DFT results

[r2SCAN+rVV10 shifted to the HSE06 gap] Cs2SrZnCl6 (Fm-3m): refractive index n (λ → ∞) = 1.71, ion-clamped dielectric constant = 2.94, optical constant n at 589 nm = 1.74, reciprocal dispersive power = 46, E_onset (direct absorption, α = 1/μm) = 6.17 eV, calculated energy difference ΔE (absorption onset minus band gap) = 0.31 eV
[r2SCAN shifted to the HSE06 gap] tetragonal Ba2 Ce1 N6 Ta2 (I4/mmm): refractive index n (λ → ∞) = 2.89, ion-clamped dielectric constant = 8.33, optical constant n at 589 nm = 3.58, birefringence Δn at long wavelengths = 0.132, double refraction for 589 nm light = 0.472, E_onset (direct absorption, α = 1/μm) = 1.92 eV
[r2SCAN+rVV10 shifted to the HSE06 gap] orthorhombic Na2 Rb2 Te4 Zr1 (C222): refractive index n (λ → ∞) = 2.17, ion-clamped dielectric constant = 4.71, optical constant n at 589 nm = 2.40, birefringence Δn at long wavelengths = 0.111, double refraction for 589 nm light = 0.168, E_onset (direct absorption, α = 1/μm) = 2.57 eV
[r2SCAN+rVV10 shifted to the HSE06 gap] orthorhombic Ag2 Te4 Tm1 Y1 (Cmm2): refractive index n (λ → ∞) = 3.07, ion-clamped dielectric constant = 9.42, optical constant n at 589 nm = 3.72, birefringence Δn at long wavelengths = 0.093, double refraction for 589 nm light = 0.080, E_onset (direct absorption, α = 1/μm) = 1.94 eV
[r2SCAN shifted to the HSE06 gap] monoclinic O8 P2 Pd1 Sr1 (C2/c): refractive index n (λ → ∞) = 2.01, ion-clamped dielectric constant = 4.06, optical constant n at 589 nm = 2.13, birefringence Δn at long wavelengths = 0.117, double refraction for 589 nm light = 0.168, reciprocal dispersive power = 10
[r2SCAN+rVV10 shifted to the HSE06 gap] orthorhombic Cu2 Fr2 Te4 Ti1 (C222): refractive index n (λ → ∞) = 2.65, ion-clamped dielectric constant = 7.01, optical constant n at 589 nm = 3.36, birefringence Δn at long wavelengths = 0.172, double refraction for 589 nm light = 0.368, E_onset (direct absorption, α = 1/μm) = 2.07 eV
[r2SCAN shifted to the HSE06 gap] orthorhombic Al1 Bi1 Ge1 O5 (Pbam): refractive index n (λ → ∞) = 2.10, ion-clamped dielectric constant = 4.41, optical constant n at 589 nm = 2.15, birefringence Δn at long wavelengths = 0.052, double refraction for 589 nm light = 0.060, reciprocal dispersive power = 28
[r2SCAN+U shifted to the HSE06 gap] orthorhombic Cr1 Gd2 O7 Sb1 (Imma): refractive index n (λ → ∞) = 2.02, ion-clamped dielectric constant = 4.10, optical constant n at 589 nm = 2.06, birefringence Δn at long wavelengths = 0.040, double refraction for 589 nm light = 0.045, reciprocal dispersive power = 38
[r2SCAN+rVV10 shifted to the HSE06 gap] monoclinic As1 Br4 Na1 (C2/c): refractive index n (λ → ∞) = 2.17, ion-clamped dielectric constant = 4.71, optical constant n at 589 nm = 2.30, birefringence Δn at long wavelengths = 0.143, double refraction for 589 nm light = 0.197, reciprocal dispersive power = 11
[r2SCAN+U shifted to the HSE06 gap] SrFeTeO6 (P-31c): refractive index n (λ → ∞) = 2.15, ion-clamped dielectric constant = 4.64, optical constant n at 589 nm = 1.98, birefringence Δn at long wavelengths = 0.410, double refraction for 589 nm light = 1.414, E_onset (direct absorption, α = 1/μm) = 1.62 eV
[r2SCAN+rVV10 shifted to the HSE06 gap] orthorhombic Li1 Pa1 Pd1 S3 (Cmcm): refractive index n (λ → ∞) = 2.94, ion-clamped dielectric constant = 8.62, optical constant n at 589 nm = 4.02, birefringence Δn at long wavelengths = 0.491, double refraction for 589 nm light = 1.322, E_onset (direct absorption, α = 1/μm) = 2.04 eV
[r2SCAN+rVV10 shifted to the HSE06 gap] monoclinic Ag2 As2 Cs3 K1 (Pm): refractive index n (λ → ∞) = 2.59, ion-clamped dielectric constant = 6.72, optical constant n at 589 nm = 3.26, birefringence Δn at long wavelengths = 0.333, double refraction for 589 nm light = 0.984, E_onset (direct absorption, α = 1/μm) = 1.85 eV
[r2SCAN+rVV10 shifted to the HSE06 gap] BiPCl (C2/m): refractive index n (λ → ∞) = 3.10, ion-clamped dielectric constant = 9.63, optical constant n at 589 nm = 3.72, birefringence Δn at long wavelengths = 0.358, double refraction for 589 nm light = 0.786, E_onset (direct absorption, α = 1/μm) = 1.48 eV
[r2SCAN+rVV10 shifted to the HSE06 gap] monoclinic Ga2 Se2 Te1 (Cc): refractive index n (λ → ∞) = 2.90, ion-clamped dielectric constant = 8.38, optical constant n at 589 nm = 3.28, birefringence Δn at long wavelengths = 0.188, double refraction for 589 nm light = 0.255, E_onset (direct absorption, α = 1/μm) = 1.25 eV
[r2SCAN shifted to the HSE06 gap] orthorhombic Bi1 F8 Na1 Zn2 (Cmmm): refractive index n (λ → ∞) = 1.58, ion-clamped dielectric constant = 2.49, optical constant n at 589 nm = 1.60, birefringence Δn at long wavelengths = 0.028, double refraction for 589 nm light = 0.028, reciprocal dispersive power = 44
[r2SCAN+rVV10 shifted to the HSE06 gap] monoclinic metatelluric acid (Pc): refractive index n (λ → ∞) = 1.83, ion-clamped dielectric constant = 3.34, optical constant n at 589 nm = 1.86, birefringence Δn at long wavelengths = 0.043, double refraction for 589 nm light = 0.044, reciprocal dispersive power = 37
[r2SCAN+rVV10 shifted to the HSE06 gap] triclinic S2 Se2 V1 Y1 (P-1): refractive index n (λ → ∞) = 2.73, ion-clamped dielectric constant = 7.45, optical constant n at 589 nm = 3.27, birefringence Δn at long wavelengths = 0.252, double refraction for 589 nm light = 0.523, E_onset (direct absorption, α = 1/μm) = 2.09 eV
[r2SCAN shifted to the HSE06 gap] CaZn3(CO3)4 (R32): refractive index n (λ → ∞) = 1.71, ion-clamped dielectric constant = 2.94, optical constant n at 589 nm = 1.73, birefringence Δn at long wavelengths = 0.186, double refraction for 589 nm light = 0.196, reciprocal dispersive power = 60
[r2SCAN+U+rVV10 shifted to the HSE06 gap] monoclinic Br5 Mg1 Mn1 Na1 (C2/c): refractive index n (λ → ∞) = 1.80, ion-clamped dielectric constant = 3.23, optical constant n at 589 nm = 1.83, birefringence Δn at long wavelengths = 0.021, double refraction for 589 nm light = 0.024, reciprocal dispersive power = 30
[r2SCAN+rVV10 shifted to the HSE06 gap] monoclinic Mg(HSeO3)2·4H2O (C2/c): refractive index n (λ → ∞) = 1.60, ion-clamped dielectric constant = 2.55, optical constant n at 589 nm = 1.61, birefringence Δn at long wavelengths = 0.064, double refraction for 589 nm light = 0.069, reciprocal dispersive power = 49
[r2SCAN shifted to the HSE06 gap] tetragonal Ir5 Sb5 Ta4 (I-4): refractive index n (λ → ∞) = 3.83, ion-clamped dielectric constant = 14.7, optical constant n at 589 nm = 4.66, birefringence Δn at long wavelengths = 0.017, double refraction for 589 nm light = 0.014, E_onset (direct absorption, α = 1/μm) = 2.17 eV
[r2SCAN+rVV10 shifted to the HSE06 gap] orthorhombic Ag1 Cs1 Np1 Se3 (Cmcm): refractive index n (λ → ∞) = 2.51, ion-clamped dielectric constant = 6.32, optical constant n at 589 nm = 3.18, birefringence Δn at long wavelengths = 0.340, double refraction for 589 nm light = 1.326, E_onset (direct absorption, α = 1/μm) = 1.83 eV
[r2SCAN+rVV10 shifted to the HSE06 gap] C6H20BGaO (P-1): refractive index n (λ → ∞) = 1.57, ion-clamped dielectric constant = 2.46, optical constant n at 589 nm = 1.58, birefringence Δn at long wavelengths = 0.033, double refraction for 589 nm light = 0.035, reciprocal dispersive power = 57
[r2SCAN+rVV10 shifted to the HSE06 gap] tetragonal Br6 Os1 Rb2 (I4/mmm): refractive index n (λ → ∞) = 2.07, ion-clamped dielectric constant = 4.29, optical constant n at 589 nm = 2.29, birefringence Δn at long wavelengths = 0.115, double refraction for 589 nm light = 0.250, E_onset (direct absorption, α = 1/μm) = 2.58 eV
[r2SCAN shifted to the HSE06 gap+SOC] trigonal Bi1 Ca1 Cl6 Cs1 (P312): refractive index n (λ → ∞) = 1.76, ion-clamped dielectric constant = 3.10, optical constant n at 589 nm = 1.82, birefringence Δn at long wavelengths = 0.014, double refraction for 589 nm light = 0.017, reciprocal dispersive power = 17
[r2SCAN+rVV10 shifted to the HSE06 gap] SO2F2 (P41212): refractive index n (λ → ∞) = 1.46, ion-clamped dielectric constant = 2.14, optical constant n at 589 nm = 1.47, birefringence Δn at long wavelengths = 0.049, double refraction for 589 nm light = 0.051, reciprocal dispersive power = 90
[r2SCAN+U+rVV10 shifted to the HSE06 gap] monoclinic Al2 Br8 V1 (C2/c): refractive index n (λ → ∞) = 1.82, ion-clamped dielectric constant = 3.30, optical constant n at 589 nm = 1.85, birefringence Δn at long wavelengths = 0.034, double refraction for 589 nm light = 0.038, reciprocal dispersive power = 37
[r2SCAN+rVV10 shifted to the HSE06 gap] C12H14N6O (Cc): refractive index n (λ → ∞) = 1.68, ion-clamped dielectric constant = 2.82, optical constant n at 589 nm = 1.71, birefringence Δn at long wavelengths = 0.017, double refraction for 589 nm light = 0.019, reciprocal dispersive power = 37
[r2SCAN+rVV10 shifted to the HSE06 gap] trigonal I6 Sn1 Th1 (P-31c): refractive index n (λ → ∞) = 2.41, ion-clamped dielectric constant = 5.79, optical constant n at 589 nm = 2.69, birefringence Δn at long wavelengths = 0.019, double refraction for 589 nm light = 0.051, E_onset (direct absorption, α = 1/μm) = 2.71 eV
[r2SCAN shifted to the HSE06 gap] RbPtIrO6 (P312): refractive index n (λ → ∞) = 3.08, ion-clamped dielectric constant = 9.46, optical constant n at 589 nm = 3.84, birefringence Δn at long wavelengths = 1.270, double refraction for 589 nm light = 2.134, E_onset (direct absorption, α = 1/μm) = 1.36 eV
[r2SCAN shifted to the HSE06 gap] Ag2Zr(BO3)2 (C2/m): refractive index n (λ → ∞) = 1.93, ion-clamped dielectric constant = 3.73, optical constant n at 589 nm = 1.97, birefringence Δn at long wavelengths = 0.108, double refraction for 589 nm light = 0.119, reciprocal dispersive power = 33
[r2SCAN shifted to the HSE06 gap] Li2EuSiO4 (P3121): refractive index n (λ → ∞) = 1.75, ion-clamped dielectric constant = 3.05, optical constant n at 589 nm = 1.80, birefringence Δn at long wavelengths = 0.012, double refraction for 589 nm light = 0.028, E_onset (direct absorption, α = 1/μm) = 2.54 eV